Simulation summary

Task: estimate the r2SCAN+rVV10 result for PaOBrCl in R3m.
Answer: intraband plasma frequency 0.29 eV, Fermi velocity v_F (rms) 1.46 ×10⁵ m/s, ρ_0λ product 990 ×10⁻¹⁶ Ω m², ħω_p,min 0.02 eV, largest principal plasma frequency 0.35 eV and ρ_0λ along the best axis 661 ×10⁻¹⁶ Ω m²

Q: What does DFT (r2SCAN) give for scandium antimonide (ScSb2) in Pnma?
A: The intraband plasma frequency is 3.44 eV, the Fermi velocity v_F (rms) is 4.85 ×10⁵ m/s, the ρ_0λ product is 21.2 ×10⁻¹⁶ Ω m², the ħω_p,min is 2.31 eV, the largest principal plasma frequency is 4.07 eV and the ρ_0λ along the best axis is 15.4 ×10⁻¹⁶ Ω m².

Task: estimate the DFT (r2SCAN) result for LuIr2 in Fd-3m.
Answer: intraband plasma frequency 2.71 eV, Fermi velocity v_F (rms) 2.90 ×10⁵ m/s and ρ_0λ product 21.9 ×10⁻¹⁶ Ω m²

Q: What does DFT (r2SCAN) give for the Y-Fe compound Y3Fe in Cmcm?
A: The intraband plasma frequency is 1.49 eV, the Fermi velocity v_F (rms) is 1.84 ×10⁵ m/s, the ρ_0λ product is 43.9 ×10⁻¹⁶ Ω m², the ħω_p,min is 1.13 eV, the largest principal plasma frequency is 1.71 eV and the ρ_0λ along the best axis is 33.7 ×10⁻¹⁶ Ω m².

Q: What does DFT (r2SCAN) give for nickel tin phosphide (Ni10SnP3) in P-3m1?
A: The intraband plasma frequency is 1.29 eV, the Fermi velocity v_F (rms) is 1.50 ×10⁵ m/s, the ρ_0λ product is 49.9 ×10⁻¹⁶ Ω m², the ħω_p,min is 1.13 eV, the largest principal plasma frequency is 1.56 eV and the ρ_0λ along the best axis is 37.5 ×10⁻¹⁶ Ω m².

Q: What does DFT (r2SCAN) give for the Pd-In compound PdIn3 in Pnma?
A: The intraband plasma frequency is 5.51 eV, the Fermi velocity v_F (rms) is 9.11 ×10⁵ m/s, the ρ_0λ product is 15.6 ×10⁻¹⁶ Ω m², the ħω_p,min is 4.97 eV, the largest principal plasma frequency is 5.85 eV and the ρ_0λ along the best axis is 14.0 ×10⁻¹⁶ Ω m².

Task: estimate the DFT (r2SCAN) result for scandium ruthenium hydride (ScRuH) in Pmma.
Answer: intraband plasma frequency 3.15 eV, Fermi velocity v_F (rms) 5.34 ×10⁵ m/s, ρ_0λ product 28.7 ×10⁻¹⁶ Ω m², ħω_p,min 2.65 eV, largest principal plasma frequency 3.95 eV and ρ_0λ along the best axis 22.9 ×10⁻¹⁶ Ω m²

Q: What does DFT (r2SCAN) give for rhodium tin telluride (Rh4Sn3Te) in Pm?
A: The intraband plasma frequency is 3.28 eV, the Fermi velocity v_F (rms) is 5.92 ×10⁵ m/s, the ρ_0λ product is 28.1 ×10⁻¹⁶ Ω m², the ħω_p,min is 2.22 eV, the largest principal plasma frequency is 4.45 eV and the ρ_0λ along the best axis is 15.8 ×10⁻¹⁶ Ω m².